DFT results

1. NaBa3SbO6 (R-3c): DFT-r2SCAN elastic constant (C11) 157 GPa, elastic constant (C12) 73.4 GPa, elastic constant (C13) 49.1 GPa, elastic constant (C33) 158 GPa, elastic constant (C44) 39.7 GPa, elastic constant (C14) -3.2 GPa
2. BaMg₅Zn₂ (Immm, orthorhombic): DFT-r2SCAN elastic constant (C44) 13.0 GPa, elastic constant (C55) 31.4 GPa, elastic constant (C66) 35.6 GPa
3. Pd₅Ag₂Bi (I4/mmm, tetragonal): DFT-r2SCAN elastic constant (C11) 179 GPa, elastic constant (C12) 116 GPa, elastic constant (C13) 129 GPa, elastic constant (C33) 166 GPa, elastic constant (C44) 56.9 GPa, elastic constant (C66) 40.7 GPa
4. Ca2SnO4 (Imma): DFT-r2SCAN elastic constant (C44) 56.4 GPa, elastic constant (C55) 57.3 GPa, elastic constant (C66) 19.4 GPa